With r2SCAN meta-GGA, we obtain for CaAcGe3 in Cmcm a net magnetic moment of 0.00 μB/atom.